Computed values

## Ge2ScBiSeTe4 (Cm)
PBEsol results
remark: doubtful: the cell and its end members may not have kept one structure
ΔE_mix vs. Cm Ge2Bi2SeTe4 and Cm Ge2Sc2SeTe4: 13.55 meV atom⁻¹